Calculated properties

stepped 4H-SiC(000-1) surface with bilayer steps, H-terminated except at the reaction site, reaction SiH3* → SiH2* + H* (decomposition of an adsorbed fragment; the group's H moves to a surface Si atom that is two bonds from its site) at two neighbouring atoms of a step's edge (Si-SiH3 and bare Si), 2.62 nm² supercell / transition-state theory on ωB97M-V//r2SCAN+rVV10 with a CCSD(T) cluster correction (remark: r2SCAN+rVV10 missed its lab check on barriers) / log10[k(1100 °C)/s⁻¹]: 10.5 / log10[k(1350 °C)/s⁻¹]: 10.9 / log10[k(1600 °C)/s⁻¹]: 11.2
Cu substituting for one Sc atom in the outermost atomic layer of Sc-terminated ScSi(010), axes c < a < b / rev-vdW-DF2 (remark: this method missed its lab check on pure metals; reference state: run without spin, though it may be magnetic) / energy change on moving the impurity to this site from an equivalent site 4.8 Å below the surface: -0.84 eV
a-Al2O3 (7.2 OH/nm²), I atom (bonded to Ti) of intact adsorbed TiI4, 0.90 nm⁻² coverage / r2SCAN ΔSCF on r2SCAN+rVV10 geometries (remark: not checked against measurements; one small patch, and a learned potential made the glass; the surface is metastable, as it has a lower form; partly dissociated, with a bond stretched by over 18%; a bond of the surface opens) / core-level I 3d5/2 binding-energy shift (relative to I bonded to Ti in gaseous titanium tetraiodide): -2.80 eV / initial-state part of the I 3d5/2 shift (relative to I bonded to Ti in gaseous titanium tetraiodide): -1.96 eV / final-state (screening) part of the I 3d5/2 shift (relative to I bonded to Ti in gaseous titanium tetraiodide): -0.84 eV
clean Mo(110) surface, C atom (bonded to H, 2 C and Co; one of 5 alike) of intact adsorbed CoCp(CO)2, 0.89 nm⁻² coverage / r2SCAN+rVV10 / d(C–H): 1.08 Å / interatomic distance between bonded C atoms: 1.43 Å / d(C–Co): 2.09 Å / vertical offset Δz from the highest non-H atom of the pre-adsorption surface: 3.4 Å
the reaction AlH2(N(CH3)3)* → AlH(N(CH3)3)* + H* on Al/Ni-terminated NiAl(110) / rev-vdW-DF2 (remark: this method missed its lab check) / transition-state energy relative to the adsorbed reactant: 0.16 eV
amorphous Si3N4 with 4.3 NH2 and 4.3 NH per nm², reaction [C5H7O2]* + Hf(MeCp)2Me(OMe) → Me* + [C5H7O2]Hf(MeCp)2(OMe) (Hf(MeCp)2Me(OMe) = methoxo(methyl)bis(methylcyclopentadienyl)hafnium) at a full inhibitor layer of acetylacetone (enol) (bound by Hacac + NH2* → C5H7O2* + NH3; 3.4 per nm²), 1.16 nm² cell, gas at 10 Pa / transition-state theory on r2SCAN+rVV10 (remark: not checked against measurements; from a constrained structure, not a true saddle; its edge-sharing tetrahedra may be unusually reactive; one patch of a glass that a learned potential made; the final products' energy is unknown; the slab has a lower form; with estimated vibrations) / log10 of net reaction events per site per second at 150 °C, disregarding competing reactions: -67.1 / log10 of net reaction events per site per second at 250 °C, disregarding competing reactions: -55.3 / log10 of net reaction events per site per second at 350 °C, disregarding competing reactions: -47.2
Y3Zn11 (Immm), r2SCAN structure, axes a < b < c / r2SCAN + spin-orbit coupling / ρ₀λ product along a (constant mean free path approximation): 11.5 ×10⁻¹⁶ Ω m² / ρλ along the b axis at constant λ: 21.1 ×10⁻¹⁶ Ω m² / (ρ₀λ)_c, constant mean free path: 18.8 ×10⁻¹⁶ Ω m² / product of bulk resistivity and electron mean free path ρ0λ (constant λ, conductivity averaged over directions): 16.0 ×10⁻¹⁶ Ω m²
amorphous ternary oxide containing indium and zinc in a mole ratio of 1 to 1, Zn atom (bonded to 4 O; 2.56 Å from the defect) at interstitial H (charge +1; as a hydroxyl; nearest metals Zn at 2.4 Å, Zn at 2.6 Å, In at 2.6 Å, In at 2.8 Å and In at 3.0 Å) / r²SCAN (remark: not checked against measurements; a learned potential made the glass; without the cell's charged background, about 0.2 eV higher per unit of positive charge; with the core hole its sign may differ) / initial-state ΔBE(Zn 1s) vs. the Zn mean in the defect-free film: 0.39 eV / ΔEB(Zn 1s, initial state) with respect to the same site in the defect-free cell: 0.18 eV
amorphous InGaZnO4 (cooled at 3 K/ps), O atom (bonded to 2 In, 1 Ga and 1 Zn; 2.76 Å from the defect) at interstitial H (charge +1; as a hydroxyl; nearest metals Zn at 2.3 Å, Ga at 2.4 Å, Zn at 2.4 Å, In at 2.6 Å and Zn at 2.7 Å) / LAK on r2SCAN geometries (remark: such values missed their lab check; a learned potential made the glass; the sign means little, as η is near 1) / ¹⁷O QCC (C_Q): 1.85 MHz
gaseous RuEt(CO)2, name: dicarbonyl(ethyl)ruthenium / ωB97M-V//ωB97X-D3(BJ) / ΔE for cation relaxation from the neutral equilibrium structure: -1.42 eV / energy change of the anion on relaxation from the neutral geometry: -0.12 eV
amorphous ternary oxide containing indium and gallium in a mole ratio of 1 to 2, O atom (bonded to 3 Ga; 3.02 Å from the defect) at an O vacancy holding one H (charge +1; as H on metal; the missing O was bonded to 1 In and 2 Ga; nearest metals Ga at 1.9 Å, Ga at 2.0 Å, In at 2.3 Å, In at 3.3 Å and Ga at 3.5 Å) / r²SCAN (remark: such values missed their lab check; a learned potential made the glass) / ¹⁷O QCC (C_Q): 6.32 MHz / EFG asymmetry parameter η: 0.20
gaseous SF2 / PBE0-D3(BJ) / μ: 0.98 D / HOMO level: -7.26 eV / computed frontier orbital energy gap: 5.42 eV / ZPE correction to the electronic energy: 12.2 kJ/mol / S°_298: 258 J/(mol K) / strongest IR band position (harmonic): 828 cm⁻¹
one adsorbed Au atom on an Cu(100) substrate / transition-state theory on r2SCAN+rVV10 (remark: this method missed its lab check on barriers) / single-path hopping rate in the most favourable direction at 25 °C: 140 s⁻¹ / single-path hopping rate in the most favourable direction at 100 °C: 15000 s⁻¹ / single-path hopping rate in the most favourable direction at 250 °C: 3.2e+06 s⁻¹ / single-path hopping rate in the most favourable direction at 400 °C: 6.3e+07 s⁻¹
aqueous deprotonation reaction [Bi(OH)2(H2O)4]⁺ → [Bi(OH)3] + H⁺ + 3 H2O / LC-ωPBE-D3(BJ)/SMD//B3LYP-D4 with no outer waters and a literature proton hydration energy (remark: the same calculation in ωB97M-V/SMD missed its lab check; the method's mean absolute error on like measurements is 4.1 log units) / acidity constant pK_a at 25 °C: -0.7
gas-phase oxidative addition of H2 to Pt(CH3)2(CO) to form PtH2(CH3)2(CO) / transition-state theory with Eckart tunneling on ωB97M-V//ωB97X-D3(BJ) (remark: this method missed its lab check on rates; needs a change of spin, so may be far slower; may be far slower at low pressure; a path in another spin may be far faster; strong spin-orbit coupling is left out) / log10(k∞/cm³ molecule⁻¹ s⁻¹) at 100 °C on the triplet surface: -38.5 / log10(k∞/cm³ molecule⁻¹ s⁻¹) at 200 °C on the triplet surface: -32.7 / log10(k∞/cm³ molecule⁻¹ s⁻¹) at 300 °C on the triplet surface: -28.9 / log10(k∞/cm³ molecule⁻¹ s⁻¹) at 400 °C on the triplet surface: -26.2
splitting of SiClN(CH3)2* into N(CH3)2* and SiCl* on the CoSi2(111) surface with silicon as the outermost layer / rev-vdW-DF2 (remark: this method missed its lab check) / transition-state energy relative to the adsorbed reactant: 0.50 eV
Zr(NMe2)4 adsorbed on Si(100)-(2×1), with one Cl on each dimer atom, coverage 0.85 per nm², reacted: split into ZrC6H18N3Cl (with Cl from the surface, unbound) and C2H6N (on Si), 1 Zr-N bond opened / RPBE-D3//r2SCAN+rVV10 (remark: not checked against measurements; other products may be lower) / reactive adsorption energy relative to the gas-phase molecule (negative = exothermic): -0.36 eV
amorphous ternary oxide containing gallium and zinc in a mole ratio of 5 to 1, Ga atom (bonded to 4 O; 2.90 Å from the defect) at interstitial H (charge -1; as H on metal; nearest metals Ga at 1.7 Å, Ga at 2.0 Å, Ga at 2.2 Å, Ga at 2.7 Å and Ga at 2.9 Å) / r²SCAN (remark: not checked against measurements; a learned potential made the glass; usually not the lowest form at this charge; without the cell's charged background, about 0.2 eV higher per unit of positive charge; with the core hole its sign may differ) / initial-state ΔBE(Ga 1s) vs. the Ga mean in the defect-free film: -0.07 eV / ΔEB(Ga 1s, initial state) with respect to the same site in the defect-free cell: -0.01 eV
HfO2 (Pca21), Li_i center / HSE (remark: this charge state isn't settled) / nearest-neighbor Li-O distance (charge state -1): 1.80 Å
4H-SiC (P63mc) with As on 1.56% of the C sites (7.6×10²⁰ cm⁻³), periodic array of neutral dopants, site beside 4 Si (hexagonal), at the undoped r2SCAN lattice, site symmetry 3m, no spin-orbit coupling / HSE06 on r2SCAN geometries (remark: not checked against measurements) / computed host Eg without dopants: 3.136 eV
conversion of HF + Ge(OH)3(OGeF2(OH)) to GeF3(OH) + Ge(OH)4 in water, undissociated species, c = 1 mol/L, pure H2O as implicit solvent only / DLPNO-CCSD(T)/CBS//B3LYP-D4 plus ωB97M-V/SMD solvation (remark: checked against only a few measurements; the continuum hydrates HF too weakly) / Gibbs free energy change for the reaction at 25 °C: -8.1 kJ/mol
hydroxylated low-quartz SiO2(0001) with 9.7 geminal Si-OH per nm², etch step (*O)2SiF2 + HF(g) → (*O)SiF3 + *OH (HF breaking the Si-O back bond), 1.44 nm² supercell / r2SCAN+rVV10 / zero-point energy correction to the activation barrier, relative to the adsorbed state: -0.06 eV / ΔZPE‡ (separated reactants → TS): 0.02 eV / zero-point vibrational energy correction to the adsorption energy before reaction: 0.08 eV / zero-point energy correction to the reaction energy, from separated reactants to product: 0.10 eV
H atom transfer from adsorbed CH2CHCHC to the Si-terminated (112) surface of tetragonal WSi2, leaving CHCHCHC* / rev-vdW-DF2 (remark: not checked against measurements; the surface itself rearranges) / surface reaction energy ΔE, each adsorbate in its own cell: 0.26 eV
reaction 3/2 Al(C2H5)3(g) + 1/2 [RhCl(CO)2]2(g) → RhAl(s) + 1/2 Al(C2H5)Cl2(g) + 2 C2H4(g) + 2 C2H6(g) + 2 CO(g) / ωB97M-V with measured sublimation enthalpies and rev-vdW-DF2's formation energy of the solid (remark: this method missed its lab check) / ΔrH(298 K): -2.35 eV
Ta substituting for one Si atom at a depth of 4.5 Å in Si-terminated IrSi(011), indices refer to a cell with b < a < c / rev-vdW-DF2 (remark: this method missed its lab check on pure metals; a whole plane shifted sideways, so it may depend on the slab's size) / substitutional energy of Ta at the Si site (μ_Ta and μ_Si from the pure solids): 0.92 eV
atomic F adsorbed on Si0.5Ge0.5(100), with OH on each dimer's Si and H on its Ge, on alternate sides of the row, adsorbate density 0.82 nm^-2 / r2SCAN+rVV10 (remark: not checked against measurements; one random arrangement of the alloy; a bond of the surface opens) / ΔE_ads (negative means binding): -4.28 eV / adsorption energy E_ads, with ½ E(F2) as the adsorbate reference: -3.42 eV
SiMe3F adsorbed on bare anatase TiO2(101), coverage 0.86 × 10¹⁴ cm⁻², molecular state / r2SCAN+rVV10 (remark: at best metastable, as a reacted form is lower in r2SCAN+rVV10) / sum of the net atomic Bader charges over the adsorbate: 0.03 e / adsorption-induced vacuum level shift: -0.87 eV
t-ZrO2 (001) slab in vacuum (P42/nmc, 6 cation layers), Miller indices referred to a 3.6 × 3.6 × 5.2 Å cell, NH substituted for O, 1 per 26 Å² surface cell on each side / PBEsol on r2SCAN+rVV10 geometries (remark: not checked against measurements; sensitive to the arrangement of H) / magnitude of the vacuum-level step across the film: 0.00 eV
anatase (TiO2)_8 containing 2 substitutional Ge at Ti positions, disorder modeled by one quasirandom supercell at zero stress / GGA-PBEsol (remark: the same calculation in r2SCAN+rVV10 missed its lab check; these methods wrongly put other TiO2 phases below rutile) / relative energy (rutile = 0): -27.5 meV per formula unit
amorphous ternary oxide containing indium and gallium in a mole ratio of 1 to 1, O atom (bonded to 1 In and 2 Ga at 1.86 to 2.19 Å), defect-free quenched configuration #1 / r²SCAN (remark: such values missed their lab check; a learned potential made the glass) / ¹⁷O QCC (C_Q): 5.18 MHz / EFG asymmetry parameter η: 0.32
Pt2Si (I4/mmm), ideal stoichiometry / PBEsol + transition-state theory with r2SCAN vibrations (remark: the same calculation in r2SCAN missed its lab check on diffusion in compounds; a lower path may exist) / local Arrhenius slope −kB ∂ln D/∂(1/T) at 300 °C for net-transport, non-tracer D of Si within the basal plane: 3.52 eV / log10 D of Si (D in cm²/s, net transport, not tracer) at 100 °C, perpendicular to the c axis: -49.6 / log10 D of Si (D in cm²/s, net transport, not tracer) at 300 °C, perpendicular to the c axis: -33.0 / log10 D of Si (D in cm²/s, net transport, not tracer) at 400 °C, perpendicular to the c axis: -28.4
adsorbed SiCl3I on the Ru/Si-terminated (110) surface of CsCl-type RuSi / rev-vdW-DF2 / ΔZPVE on adsorption: 0.01 eV / Bader net charge Q_ads: 0.05 e / work function shift on adsorption at 1 adsorbate per 0.97 nm²: -0.67 eV / highest unscaled harmonic adsorbate frequency ω_max: 581 cm⁻¹